According to MACE-MPA-0 (machine-learned potential), O1 Se1 Ti1 Zr1 [P-6m2, No. 187] has a volume of 15 Å³ per atom.
At the r²SCAN level, Ge2 Os3 Sc3 Si1 [P-62m, No. 189] shows a volume of 16 Å³ per atom.
According to TPSS, α-magnesium sesquicarbide has a volume of 13 Å³ per atom.
At the r2SCAN+rVV10 level, B4 Ca2 Co4 N1 O1 [Cmmm, No. 65] shows a volume of 10 Å³ per atom.